Simulation summary

With r2SCAN+rVV10, we obtain for OCH3 on the bare copper (111) surface (not dissociated, surface concentration 1.14E14 cm-2) a surface deformation energy of 0.12 eV, an energy cost of distorting the adsorbate from its free geometry to its adsorbed geometry of 0.10 eV, an interaction energy of adsorbate and substrate frozen in their adsorbed geometries of -2.93 eV, an E_ads,nl (nonlocal dispersion part of the adsorption energy) of -0.21 eV, a ΔZPE of adsorption of 0.14 eV and a highest harmonic wavenumber of the adsorbate of 3075 cm⁻¹.

Calculations on one CO molecule on free-standing nanoporous graphene (one C6 ring removed, 6 pore-edge C atoms replaced by O) (at the saddle point for passage through the sheet) with r2SCAN+rVV10 yield a COM distance from the sheet midplane of 0.23 Å, a radial distance of the mass center from the surface normal through the defect center of 0.00 Å, an acute angle between the line from the molecule's O to its C and the sheet's normal of 2 degrees, a Bader charge of the molecule of 0.00 e, a shortest distance from the molecule's O to the sheet's O of 2.83 Å and a minimum C(molecule)–O(membrane) separation of 2.94 Å.

Calculations on the reaction N-H* + MoO2Cl2 → N-MoO2Cl* + HCl at a full inhibitor layer of trichloro(propyl)silane (bound by Si(nPr)Cl3 + H* → SiC3H7Cl2* + HCl; 2.6 per nm²), less one molecule per cell, on amorphous Si3N4 with 4.3 NH2 and 4.3 NH per nm² (1.16 nm² cell) with rev-vdW-DF2//r2SCAN+rVV10 (remark: not checked against measurements; from a constrained structure, not a true saddle; its edge-sharing tetrahedra may be unusually reactive; one patch of a glass that a learned potential made; the slab has a lower form) yield a ΔE‡ relative to the separated reactants of 0.46 eV and an energy barrier with respect to the adsorbed state of 0.94 eV.

Calculations on Pd in solid solution in TiSi2 [Fddd] (chemical potentials bounded by the elemental phases or spontaneous vacancy formation, competing compounds not considered) with PBEsol on r2SCAN geometries (remark: not checked against measurements) yield an equilibrium interstitial diffusion activation energy Q in the Ti-rich limit, measured from its lowest-energy site of 2.83 eV and an equilibrium interstitial diffusion activation energy Q in the Si-rich limit, measured from its lowest-energy site of 3.63 eV.

With rev-vdW-DF2, we obtain for CHCHCCH(ads) → CHCHC(ads) + CH(ads) on Rh(111) (remark: this method missed its lab check) an activation energy from the adsorbed reactant of 1.22 eV.

Calculations on an originally bare m-HfO2(-111) slab with 5.3 S atoms/nm² substituted on O sites (surface unit cell of 1.31 nm²) with r2SCAN+rVV10 yield a vacuum potential energy step change from the unmodified surface, relative to the deep-slab potential of 1.41 eV.

Calculations on the gas-phase reaction MoH2Cp2 + SiF(OSiH3)3 → MoHCp2F + SiH(OSiH3)3 (second reactant: a molecular model of a fluoride; surface modeled: silica) with ωB97M-V//ωB97X-D3(BJ) (remark: not checked against measurements) yield a ΔH_r(T = 298 K) of 141.7 kJ mol⁻¹, a Δ_rG(100 °C, 1 bar) of 140.4 kJ mol⁻¹, a Δ_rG(200 °C, 1 bar) of 139.9 kJ mol⁻¹, a Δ_rG(300 °C, 1 bar) of 139.4 kJ mol⁻¹ and a Δ_rG(400 °C, 1 bar) of 138.9 kJ mol⁻¹.

With r²SCAN, we obtain for an In atom (bonded to 5 O; 2.85 Å from the defect) at interstitial H (charge -1; as a hydroxyl; nearest metals Ga at 2.6 Å, Ga at 2.6 Å, In at 2.8 Å, Ga at 3.1 Å and Ga at 3.1 Å) in amorphous ternary oxide containing indium and gallium in a mole ratio of 1 to 5 (remark: such values missed their lab check, which had only other elements; a learned potential made the glass; metals trap two of the electrons, and in HSE06 such forms are almost never as stable as charge +1) a ¹¹⁵In quadrupole coupling C_Q (eQV_zz/h) of 136 MHz and an electric field gradient asymmetry parameter of 0.08.

With r2SCAN with HSE06 band edges, we obtain for interstitial Ru in B-Ta2O5 [C2/c] (remark: a lower state may be missing; less sure for a partly filled d or f shell; an unsure finite-size correction; the host's gap is unsure) a (5+/4+) level relative to the valence band maximum of 1.63 eV and a (5+/4+) level's depth below the conduction band minimum of 3.11 eV.

With HSE06, we obtain for a silicon–fluorine defect pair (Si_La–F_O) in hexagonal La2O3 [P-3m1] (global-minimum configuration found for each charge state) (remark: not checked against measurements) an algebraically smallest eigenvalue of P_ij, the elastic dipole tensor, in the 0 charge state (positive if the crystal expands) of 0.3 eV, an intermediate principal elastic dipole component, charge 0 (sign convention: positive = expansive) of 1.3 eV and an elastic dipole tensor, max. principal value (q = 0, > 0 for expansion) of 7.2 eV.

Calculations on polar orthorhombic (Pca21) Hf0.5Zr0.5O2 with Gd on 6.25% of the cation sites, Sc on 6.25% of the cation sites and compensating vacancies on 3.12% of the O sites (stress-free, one quasi-random Hf14Zr14Gd2Sc2O62 cell, uniform polarization reversal with oxygen crossing the cation planes, through Pbcm) with r²SCAN (remark: the same calculation in r2SCAN+rVV10 missed its lab check; the polar phase is strongly distorted; real films switch at far lower fields) yield an E_c,int from the path's maximum slope, forward direction of 21.5 MV/cm and a homogeneous-switching coercive field from the path's steepest slope, backward of 23.9 MV/cm.

Calculations on the Cl + Ir system (two neutral atoms in free space) (lowest electronic state found, relative to the separated-atom limit) with scalar-relativistic r2SCAN (remark: not checked against measurements) yield a pair potential V(r) at r = 0.7 Å of 585.0 eV, a pair potential V(r) at r = 0.8 Å of 352.8 eV and a pair potential V(r) at r = 0.9 Å of 213.6 eV.

Calculations on a Si atom (bonded to 1 H at 1.70 Å and 3 C at 1.80 to 1.83 Å; bonded to the added H; 6.1 Å into the 4H-SiC from the interface at the Si face (0001) of 4H-SiC) at interstitial H (charge +1; 4.5 Å into the 4H-SiC from the interface at the Si face (0001) of 4H-SiC) in a stack of SiO2 on the polar planes of SiC (4H polytype) with PBEsol ΔSCF on HSE06 geometries (remark: atoms' shifts narrowly missed their lab check; one small model of the interface; the frozen core made Si's shifts 12% too large in test molecules) yield a change in the same atom's Si 2p binding energy on introducing the defect of 0.98 eV, an initial-state term of ΔE_B(Si 2p) relative to the same atom in the defect-free model of 1.10 eV and a final-state component of the Si 2p CLS vs. the same atom in the defect-free cell of -0.12 eV.

With ωB97M(2)//PBE0-D3(BJ), we obtain for the gas-phase reaction Mg(hmds)2 → Mg(hmds) + hmds (hmds: bis(trimethylsilyl)amido) (remark: not checked against measurements) a bond dissociation enthalpy (BDE) at 298 K of 405.0 kJ mol⁻¹.

Calculations on an O atom (bonded to 2 In and 1 Ga; 3.94 Å from the defect) at an O vacancy (charge 0; the missing O was bonded to 2 In and 1 Zn; nearest metals Zn at 1.6 Å, In at 1.9 Å, In at 2.5 Å, Ga at 3.0 Å and Ga at 3.5 Å) in amorphous InGaZnO4 of low density (4.75 g/cm³) with r²SCAN (remark: such values missed their lab check; a learned potential made the glass) yield a C_Q(¹⁷O) of 4.04 MHz and an electric field gradient asymmetry parameter of 0.58.

Calculations on [In(H2O)6]3+ + C2H4NO2- = [In(C2H4NO2)(H2O)4]2+ + 2 H2O (aqueous) (ligand, in any protonation state: acetohydroxamate) with PBE0-D3(BJ)/SMD//B3LYP-D4 with no outer waters (remark: the same calculation in ωB97M-V/SMD missed its lab check; the method's mean absolute error on like measurements is 8.8 log units) yield a base-10 logarithm of the binding constant K at 25 °C of 23.2.

Calculations on one Ar atom in porous carbon-doped oxide (SiCOH) with a methyl-to-silicon ratio of 2:3 (Si27C18O45H54 supercell) (at the bottleneck in one periodic cell, closest contact 2.98 Å between Ar of the gas and H of the glass, opening centred 2.94 Å from the nearest atom of the undisturbed structure) with r2SCAN+rVV10 (remark: not checked against measurements; the glass is a bond-switching model) yield an overall permeation barrier along the optimal minimum-energy path (MEP) through the glass, referenced to the isolated gas species of -0.12 eV, a percolation barrier for diffusion through the glass, measured from the deepest site of 0.08 eV and a ΔZPE (permeation barrier) of 0.00 eV.

Calculations on wurtzite ZnO doped with 66.7% Mg on the cation sites (σ = 0, monodomain, single SQS configuration, Mg32Zn16O48) with r2SCAN+rVV10 (remark: not checked against measurements) yield a piezoelectric modulus e33 of 1.66 C/m2, a piezoelectric modulus e31 of -0.68 C/m2, a piezoelectric modulus e15 of -0.44 C/m2 and a clamped-film piezoelectric coefficient e31,f of -1.73 C/m2.

With HSE06, we obtain for V_O near the orthorhombic Hf0.5Zr0.5O2(100)/amorphous SiO2 interface (1.8 Å into the amorphous SiO2 from interface 1, total charge 0, reaction: Si-Si + H2O → Si-OH + H-Si) (remark: one path at one site in one model; not checked against measurements) an E_TS − E_IS of 2.22 eV, a backward barrier of 1.88 eV and a reaction energy ΔE_r (E_FS − E_IS) of 0.34 eV.

Calculations on interstitial H in diamond-cubic Ge [Fd-3m] (in the lowest form on its migration path) with HSE06 (remark: the same calculation in r2SCAN missed its lab check) yield an Ω_rel for q = -1 with E_F at the valence-band maximum of 4.4 Å³ and a V_rel (q = -1, E_F = CBM) of -3.8 Å³.

Calculations on the gas-phase reaction LaMeCl2 → LaCl2 + Me with a collision-limit estimate on ωB97M-V//PBE0-D3(BJ) (remark: not checked against measurements) yield a log10 of an upper bound on the high-pressure rate constant in s⁻¹ at 200 °C of -14.5, a log10 of an upper bound on the high-pressure rate constant in s⁻¹ at 300 °C of -9.0 and a log10 of an upper bound on the high-pressure rate constant in s⁻¹ at 400 °C of -5.2.

Calculations on *MoO2Br2 → *MoO2Br + *Br on t-MoSi2(112) (tetragonal phase, Si-terminated) with optB88-vdW//rev-vdW-DF2 (remark: the same calculation in rev-vdW-DF2 missed its lab check) yield an activation energy from the adsorbed reactant of 0.15 eV and a saddle-point energy with respect to the gaseous reactant of -2.95 eV.

Calculations on the reaction Si-O + NH3 → Si-NH2 + H-O of one molecule with one Si-O bond in silicon oxycarbide (amorphous, 9 at% C, 0 at% H, model formula Si42C10O64) (single typical site: bond length 1.61 Å, Si under attack with 4 O neighbors, departing O with 2 Si neighbors and a bond angle of 122°) with rev-vdW-DF2 on r2SCAN+rVV10 geometries (remark: not checked against measurements; the glass is a bond-switching model) yield an encounter complex energy relative to the infinitely separated molecule and glass of -0.36 eV.

With r2SCAN+rVV10, we obtain for one He atom in organosilicate glass (SiCOH) with one methyl group to three Si (modelled as Si30C10O55H30) (at one cell's bottleneck, centred 2.08 Å from the nearest atom of the undisturbed glass, closest contact He to H 2.19 Å, at the transition state) (remark: the glass is a bond-switching model) a net charge on the He atom by Bader partitioning of -0.01 e, a largest atomic displacement u_max (glass atoms only) of 0.20 Å and an E_strain (glass) of 0.01 eV.